{"formula": "ullmannite-type IrSbSe (001)", "case": "9.3 Å film", "xc": "SevenNet-l3i5 (machine-learned potential)", "surface formation energy [J m⁻²]": 0.73}
{"formula": "Ti2NbGe6", "sg": "C222, no. 21", "xc": "PET-OMAD-S (machine-learned potential)", "remark": "without LO-TO splitting", "ω_max(Γ) [1/cm]": 281}
{"formula": "ordered Si0.5Ge0.25Sn0.25", "sg": "P-4m2, no. 115", "xc": "DFT (LDA)", "calculated largest gap near EF [eV]": 0.299, "calculated ε(lowest unoccupied) − ε(highest occupied) [eV]": 0.299}
{"formula": "SrLa2S2F4", "sg": "I4/mmm", "case": "(100) surface, 8.0 Å film", "xc": "r²SCAN+SOC", "conduction band minimum below the vacuum level [eV]": 2.25}
{"formula": "Sc2HfIn3", "sg": "P4/mmm, no. 123", "xc": "r²SCAN+SOC", "density of electronic states g(E) within roughly 0.4 eV on either side of the Fermi level [states/eV per atom]": 0.765}
{"formula": "Pt4Pd3Al", "sg": "C2/m, no. 12", "case": "Tl atom occupying an Al lattice site, 1 in 4", "xc": "DFT-r2SCAN", "density of electronic states g(E) within roughly 0.4 eV on either side of the Fermi level [states/eV per atom]": 0.958}
{"formula": "BaMn2C2", "sg": "I4/mmm, no. 139", "xc": "SevenNet-0 (machine-learned potential)", "c44 [GPa]": 14.83, "νH": 0.314, "isotropic aggregate VP [km s⁻¹]": 4.248, "aggregate shear-wave velocity VS [km s⁻¹]": 2.210, "Debye temperature (elastic) [K]": 301.8}
{"formula": "BeSe2", "sg": "Pa-3", "xc": "DFT-r2SCAN", "enthalpy of formation [eV atom⁻¹]": -0.34}
{"formula": "tetragonal CsAuBr3 perovskite (100)", "sg": "I4/mmm, no. 139", "case": "15.3 Å film", "xc": "DFT-r2SCAN", "surface formation energy [J m⁻²]": 0.14}
{"formula": "Pd6S", "sg": "P-31c, no. 163", "case": "neutral Pd antisite on the S site, 42-atom cell", "xc": "DFT-PBEsol", "density of electronic states g(E) within roughly 0.4 eV on either side of the Fermi level [states/eV per atom]": 0.800}
{"formula": "Sr2SnI6", "sg": "C2/m", "xc": "HISS+SOC", "calculated band-gap energy [eV]": 3.09}
{"formula": "Mo4SSeTe6", "sg": "Cm", "case": "neutral Te vacancy (site 5 of 6), 24-atom cell, from the pure elements", "xc": "optB88-vdW", "remark": "doubtful: it includes the strain energy of another functional's geometry", "defect formation energy [eV]": 2.12}
{"formula": "V2MoGe6", "sg": "C222, no. 21", "xc": "DFT-HSE06", "remark": "doubtful: it includes the strain energy of another functional's geometry", "enthalpy of formation [eV atom⁻¹]": -0.16}
{"formula": "Pt4AgCu5 (101)", "sg": "P4/mmm, no. 123", "case": "5.4 Å film", "xc": "DFT-r2SCAN", "WF [eV]": 4.87}
{"formula": "Sc2Ni2BiSb", "sg": "R3m, no. 160", "xc": "PET-OMat-S (machine-learned potential)", "enthalpy of formation [eV atom⁻¹]": -0.74}
{"formula": "Sc3CuZn3Si2 (10-10)", "sg": "P-62m, no. 189", "case": "11.1 Å film", "xc": "PET-OMat-S (machine-learned potential)", "surface formation energy [J m⁻²]": 1.53}
{"formula": "La2ZnIrO6", "sg": "P21/c", "case": "(010) surface, 8.6 Å film", "xc": "r²SCAN+D3(BJ)", "conduction band minimum below the vacuum level [eV]": 4.43}
{"formula": "Eu2ZnCu3Ga4", "sg": "Cm, no. 8", "xc": "HISS", "remark": "doubtful: it includes the strain energy of another functional's geometry", "ΔH_mix relative to EuCu2Ga2 (P4/nmm) and EuZn2Ga2 (P4/nmm) [meV/atom]": -0.114}
{"formula": "Ag7Al3 (001)", "sg": "P-1, no. 2", "case": "14.0 Å film", "xc": "DFT-PBEsol", "WF [eV]": 4.24}
{"formula": "TiRu", "case": "(110) film, about 9 Å thick, with Fe for the outermost Ti", "xc": "WC", "WF [eV]": 4.73}
{"formula": "CoNiAl6 (11-20)", "sg": "R3m, no. 160", "case": "6.9 Å film", "xc": "BEEF-vdW", "magnetic moment per atom [μB per atom]": 0.22}
{"formula": "full-Heusler caesium potassium antimonide (110)", "case": "12.1 Å film", "xc": "LAK", "conduction band minimum below the vacuum level [eV]": 2.10, "experiment": "CsK2Sb (cubic, Fm-3m): electron affinity 1.1 eV (p-type)"}
{"formula": "AgSb3Te4", "sg": "I4/mmm", "xc": "MACE-MPA-0 (machine-learned potential)", "enthalpy of formation [eV atom⁻¹]": -0.06}
{"formula": "Mg6In8Ga (0001)", "sg": "R-3, no. 148", "case": "12.2 Å film", "xc": "DFT-HSE06", "WF [eV]": 3.92}
{"formula": "Ta6NbN7", "sg": "Amm2, no. 38", "xc": "DFT-HSE06", "density of electronic states g(E) within roughly 0.4 eV on either side of the Fermi level [states/eV per atom]": 0.027}
{"formula": "titanium orthosilicate", "sg": "F-43m, no. 216", "case": "neutral Li interstitial, 24-atom cell", "xc": "r²SCAN+D3(BJ)", "total spin magnetic moment of the cell [μB]": 1, "largest local spin magnetic moment μ_spin [μB]": 0.189}
{"formula": "Mg2Cd2S3Te (11-20)", "sg": "P3m1, no. 156", "case": "10.5 Å film", "xc": "DFT-HSE06", "surface formation energy [J m⁻²]": 0.30}
{"formula": "Ca6Sn2NF", "sg": "Fm-3m, no. 225", "xc": "DFT-PBEsol", "median optical transition energy [eV]": 1.914}
{"formula": "Sc6C2PSe3", "sg": "P-1, no. 2", "case": "neutral C vacancy, 36-atom cell", "xc": "DFT-r2SCAN", "density of electronic states g(E) within roughly 0.4 eV on either side of the Fermi level [states/eV per atom]": 0.304}
{"formula": "Rb2NiS2", "case": "(010) thin film, about 11 Å thick (on the ordered crystal's own axes), with O for the outermost S", "xc": "DFT-HSE06", "conduction band minimum below the vacuum level [eV]": 1.94}
{"formula": "Sn2Ge2Si9C", "sg": "Cm, no. 8", "xc": "DFT-r2SCAN", "average bond length from Ge to its 4 closest atoms [Å]": 2.463, "average bond length from Sn to its 4 closest atoms [Å]": 2.572}
{"formula": "Mg3CdSn2O8", "sg": "Imm2, no. 44", "case": "neutral Cd antisite on the Mg site (6-fold site), 28-atom cell", "xc": "DFT-HSE06", "calculated largest gap near EF [eV]": 2.926, "calculated ε(lowest unoccupied) − ε(highest occupied) [eV]": 2.926}